Crystal; Space group; Case; Method; Remark; Result
bare Mo(110); -; "C atom (bonded to 3 H and N; one of 9 alike) of intact adsorbed Ta(NMe2)5, coverage 0.89 per nm²"; r²SCAN ΔSCF on r²SCAN+rVV10 geometries; "not checked against measurements; partly dissociated, with a bond stretched by over 18%; at best metastable, as a reacted form is lower"; "C 1s core-level shift with respect to C bound to 3 H and N in gaseous PDMAT after adding the adsorbate-free surface's work function -0.46 eV; initial-state part of the C 1s shift (relative to C bonded to 3 H and N in gaseous Ta(NMe2)5, after adding the adsorbate-free surface's work function) 1.82 eV; final-state (screening) part of the C 1s shift (relative to C bonded to 3 H and N in gaseous Ta(NMe2)5, after adding the adsorbate-free surface's work function) -2.28 eV"
amorphous SiO2 with 4.1 OH groups/nm²; -; "C atom (in C4H12N, which has no bond to the surface; bonded to N and 3 C) of reacted tBuNH2 (turned into C4H12N (with H from the slab, with no bond to the surface)), coverage 0.69 × 10¹⁴ cm⁻²"; HSE06 ΔSCF on r²SCAN+rVV10 geometries; "not checked against measurements; one small patch, and a learned potential made the glass; the surface is metastable, as it has a lower form; other products may be lower"; core-level C 1s binding-energy shift (relative to C bonded to N and 3 C in gaseous tBuNH2) 1.04 eV
clean Ir(111) surface; -; "C atom (bonded to 3 H and C; one of 4 alike) of intact adsorbed Si(OEt)4, coverage 0.98 × 10¹⁴ cm⁻²"; PBEsol ΔSCF on r²SCAN+rVV10 geometries; not checked against measurements; core-level C 1s binding-energy shift (relative to C bonded to 3 H and C in gaseous Si(OEt)4, after adding the adsorbate-free surface's work function) -0.35 eV
corundum (Al2O3); -; defect pair of a Ga-for-Al substitution and a C-for-O substitution (Ga(Al)–C(O)), charge -2, atom: C with 1 Ga at 1.86 Å and 4 Al at 1.88 to 2.01 Å, part of the defect; PBEsol ΔSCF on r²SCAN geometries; "such values missed their lab check; less sure, as charge may have moved towards the hole"; C 1s core-level shift with respect to C_Al in the +1 charge state -11.43 eV
pristine TiN (100) facet; -; "C atom (in C5H9O2; bonded to 2 O and C) of reacted tBuCOOH (split into C5H9O2 (on Ti) and H (on Ti)), coverage 0.86 × 10¹⁴ cm⁻²"; r²SCAN ΔSCF on r²SCAN+rVV10 geometries; "not checked against measurements; other products may be lower"; "core-level C 1s binding-energy shift (relative to C bonded to 2 O and C in gaseous tBuCOOH, after adding the adsorbate-free surface's work function) -4.40 eV; initial-state part of the C 1s shift (relative to C bonded to 2 O and C in gaseous tBuCOOH, after adding the adsorbate-free surface's work function) -0.72 eV; final-state (screening) part of the C 1s shift (relative to C bonded to 2 O and C in gaseous tBuCOOH, after adding the adsorbate-free surface's work function) -3.68 eV"
amorphous InGaZnO4 with 6.9 OH groups/nm²; -; "C atom (in C6H18HfN3; bonded to 3 H and N; C-N 1.45 Å; one of 5 alike) of the adsorbed product of the step O-H* + Hf(NMe2)4 → O-Hf(NMe2)3* + HNMe2, coverage 0.86 × 10¹⁴ cm⁻²"; r²SCAN ΔSCF on r²SCAN+rVV10 geometries; "not checked against measurements; one small patch, and a learned potential made the glass; the surface is metastable, as it has a lower form; the product may have lower forms"; "C 1s core-level shift with respect to C bound to 3 H and N in gas-phase Hf(NMe2)4 -1.00 eV; initial-state contribution to the C 1s core-level shift relative to C bonded to 3 H and N in gas-phase Hf(NMe2)4 0.15 eV; C 1s BE shift, final-state part (ref. C bonded to 3 H and N in TDMAH gas) -1.15 eV"
2H-S2W; P63/mmc; defect pair of a vacancy on the S sublattice and a C-for-S substitution (V(S)–C(S)), 2H polytype, at the measured lattice, charge 0, atom: C with 3 W at 1.97 Å, part of the defect; HSE06 ΔSCF on r²SCAN geometries; such values missed their lab check; C 1s core-level shift with respect to C_S in the -2 charge state 2.20 eV
bare Ru(0001); -; "C atom (bonded to H, 2 C and Co; one of 5 alike) of intact adsorbed CoCp(CO)2, coverage 0.99 per nm²"; r²SCAN ΔSCF on r²SCAN+rVV10 geometries; "not checked against measurements; at best metastable, as a reacted form is lower"; "core-level C 1s binding-energy shift (relative to C bonded to H, 2 C and Co in gaseous CoCp(CO)2, after adding the adsorbate-free surface's work function) -1.54 eV; initial-state part of the C 1s shift (relative to C bonded to H, 2 C and Co in gaseous CoCp(CO)2, after adding the adsorbate-free surface's work function) 0.84 eV; final-state (screening) part of the C 1s shift (relative to C bonded to H, 2 C and Co in gaseous CoCp(CO)2, after adding the adsorbate-free surface's work function) -2.38 eV"
bare cubic TaN(100), distorted; -; "C atom (in C3H10NSi; bonded to 3 H and Si; one of 2 alike) of reacted SiMe3(NHSiMe3) (split into C3H10NSi (on Ta) and C3H9Si (on Ta)), coverage 0.65 per nm²"; RPBE ΔSCF on r²SCAN+rVV10 geometries; "not checked against measurements; the thin slab distorts; the surface is metastable, as it has a lower form; the slab is probably too thin, so it may be 0.4 eV off; other products may be lower; the hole is probably overscreened in this small cell; a charge-transfer final state, so the main line may lie higher"; core-level C 1s binding-energy shift (relative to C bonded to 3 H and Si in gaseous SiMe3(NHSiMe3), after adding the adsorbate-free surface's work function) -1.20 eV
(010) β-Ga2O3 hydroxylated to 5.8 bridging and 5.8 terminal OH/nm²; -; "C atom (in C2H5S; bonded to 2 H, C and S) of the adsorbed product of the step OH* + EtSH → SEt* + H2O, coverage 0.73 × 10¹⁴ cm⁻²"; r²SCAN ΔSCF on r²SCAN+rVV10 geometries; "not checked against measurements; the product may have lower forms"; "core-level C 1s binding-energy shift (relative to C bonded to 2 H, C and S in gaseous EtSH) -1.35 eV; initial-state part of the C 1s shift (relative to C bonded to 2 H, C and S in gaseous EtSH) -0.04 eV; final-state (screening) part of the C 1s shift (relative to C bonded to 2 H, C and S in gaseous EtSH) -1.31 eV"
C; Fd-3m; interstitial C next to interstitial C, charge 0, atom: C with 3 C at 1.29 to 1.40 Å, part of the defect; r²SCAN ΔSCF; such values missed their lab check; "C 1s core-level binding energy shift from the defect-free crystal -2.44 eV; initial-state C 1s binding-energy shift with respect to the pristine crystal -2.34 eV; ΔE_B(C 1s) due to final-state effects (vs. the pristine host) -0.10 eV"
bare Si(100), with buckled dimers (p(2×2)); -; "C atom (in C6H15O3Si; bonded to 2 H, O and C; one of 2 alike) of reacted Si(OEt)4 (split into C6H15O3Si (on Si) and C2H5O (on Si)), coverage 0.85 per nm²"; HSE06 ΔSCF on r²SCAN+rVV10 geometries; "not checked against measurements; other products may be lower; less sure, as electrons probably drifted into a level that the hole pulls down"; core-level C 1s binding-energy shift (relative to C bonded to 2 H, O and C in gaseous Si(OEt)4) 0.86 eV
pristine RuAl (110) facet; -; "C atom (in C8H10O2Ru; bonded to 2 H, C and Ru; one of 2 alike) of reacted tricarbonyl(2,3-dimethylbutadiene)ruthenium (split into C8H10O2Ru (on Al and Ru) and CO (on Ru)), coverage 1.00 × 10¹⁴ cm⁻²"; RPBE ΔSCF on r²SCAN+rVV10 geometries; "not checked against measurements; other products may be lower; a charge-transfer final state, so the main line may lie higher"; core-level C 1s binding-energy shift (relative to C bonded to 2 H, C and Ru in gaseous Ru(dmbd)(CO)3, after adding the adsorbate-free surface's work function) -1.77 eV
pristine NiAl (110) facet; -; "C atom (in CO; bonded to O, and to Ni of the surface) of reacted Mo(CO)6 (split into C5MoO5 (on Al and Ni) and CO (on Ni)), coverage 1.08 × 10¹⁴ cm⁻²"; PBEsol ΔSCF on r²SCAN+rVV10 geometries; "not checked against measurements; other products may be lower"; C 1s core-level shift (work function of the adsorbate-free surface added) with respect to C bound to O and Mo in gaseous molybdenum hexacarbonyl -2.40 eV
β-Si3N4(0001) with 6.0 F and 6.0 NH per nm²; -; "C atom (in C4H10AlO; bonded to 3 H and Al) of reacted AlMe2(OiPr) (split into C4H10AlFO (with F from the slab, on F) and CH3 (on Si)), coverage 0.67 × 10¹⁴ cm⁻²"; PBEsol ΔSCF on r²SCAN+rVV10 geometries; "not checked against measurements; other products may be lower"; ΔBE(C 1s) vs. C bonded to 3 H and Al in AlMe2(OiPr)(g) -0.80 eV
fluorinated monoclinic HfO2(-111) surface (18.3 F/nm²); -; C atom (bonded to H, O and 2 C) of intact adsorbed iPrOH, coverage 0.76 × 10¹⁴ cm⁻²; r²SCAN ΔSCF on r²SCAN+rVV10 geometries; "not checked against measurements; the surface is metastable, as it has a lower form; a bond of the surface opens"; "core-level C 1s binding-energy shift (relative to C bonded to H, O and 2 C in gaseous iPrOH) 0.61 eV; initial-state part of the C 1s shift (relative to C bonded to H, O and 2 C in gaseous iPrOH) 1.74 eV; final-state (screening) part of the C 1s shift (relative to C bonded to H, O and 2 C in gaseous iPrOH) -1.13 eV"
clean Cu(111) surface; -; "C atom (bonded to 3 H and Si; one of 3 alike) of intact adsorbed SiHMe3, coverage 1.14 × 10¹⁴ cm⁻²"; RPBE ΔSCF on r²SCAN+rVV10 geometries; "not checked against measurements; the hole is probably overscreened in this small cell"; core-level C 1s binding-energy shift (relative to C bonded to 3 H and Si in gaseous SiHMe3, after adding the adsorbate-free surface's work function) -0.59 eV
SiO2/4H-SiC(11-20) system with nitrogen incorporation; -; "C atom (bonded to 3 Si at 1.78 to 1.79 Å; 0.0 Å from the defect's centre; 0.7 Å into the 4H-SiC from the interface) at a C dangling bond (backed by three Si) (charge -1; 0.7 Å into the 4H-SiC from the interface) in a stack"; r²SCAN ΔSCF on HSE06 geometries; "atoms' shifts narrowly missed their lab check; one small model of the interface"; C 1s core-level shift relative to the mean binding energy inside defect-free 4H-SiC -2.01 eV
bare W(110); -; "C atom (bonded to H and 2 C, and to 2 W of the surface; one of 2 alike) of intact adsorbed (2,4-dimethylpentadienyl)(ethylcyclopentadienyl)ruthenium, coverage 0.88 per nm²"; PBEsol ΔSCF on r²SCAN+rVV10 geometries; "not checked against measurements; partly dissociated, with a bond stretched by over 18%"; core-level C 1s binding-energy shift (relative to C bonded to H, 2 C and Ru in gaseous Ru(EtCp)(dmpd), 1.43, 1.43 and 2.19 Å from its heavy neighbours, after adding the adsorbate-free surface's work function) -0.55 eV
clean m-ZrO2(-111); -; "C atom (in C3H9Si; bonded to 3 H and Si; one of 3 alike) of the adsorbed product of the step SiMe3(NMe2) → SiMe3* + NMe2*, coverage 0.75 × 10¹⁴ cm⁻²"; r²SCAN ΔSCF on r²SCAN+rVV10 geometries; "not checked against measurements; the product may have lower forms"; "C 1s binding energy shift vs. C bound to 3 H and Si in gas-phase DMATMS -0.32 eV; initial-state contribution to ΔE_B(C 1s), referenced to the C site with one Si and 3 H neighbors in (CH3)3SiN(CH3)2(g) 0.72 eV; C 1s XPS shift, final-state part (ref. C bonded to 3 H and 1 Si in SiMe3(NMe2) gas) -1.04 eV"
pristine MgO (100) facet; -; C atom (bonded to 3 H and C) of intact adsorbed EtOH, coverage 0.71 × 10¹⁴ cm⁻²; HSE06 ΔSCF on r²SCAN+rVV10 geometries; not checked against measurements; core-level C 1s binding-energy shift (relative to C bonded to 3 H and C in gaseous EtOH) -0.78 eV
bare Rh(111); -; "C atom (in CH3; bonded to 3 H, and to 2 Rh of the surface) of reacted SiMe3Cl (split into C2H6Si (on Rh), CH3 (on Rh) and Cl (on Rh)), coverage 1.01 per nm²"; r²SCAN ΔSCF on r²SCAN+rVV10 geometries; "not checked against measurements; other products may be lower"; "BE(C 1s) + Φ(adsorbate-free surface) − BE(C 1s, C bonded to 3 H and Si in SiMe3Cl gas) -1.16 eV; initial-state part of the C 1s shift (relative to C bonded to 3 H and Si in gaseous SiMe3Cl, after adding the adsorbate-free surface's work function) 2.19 eV; final-state (screening) part of the C 1s shift (relative to C bonded to 3 H and Si in gaseous SiMe3Cl, after adding the adsorbate-free surface's work function) -3.35 eV"
4H-CSi; -; defect pair of N in an interstitial position and interstitial C (N(i)–C(i)), 4H polytype, charge -1, on the C site with 4 Si at 1.89 Å, atom: C with 2 C at 1.52 to 1.56 Å and 2 Si at 1.72 to 1.97 Å, part of the defect; r²SCAN ΔSCF; such values missed their lab check; "C 1s core-level shift with respect to the site-averaged pristine bulk value -1.08 eV; C 1s initial-state CLS vs. site-averaged C in the defect-free host -0.99 eV; core-hole screening component of the C 1s XPS chemical shift with respect to the mean over carbon sites in the defect-free crystal -0.09 eV"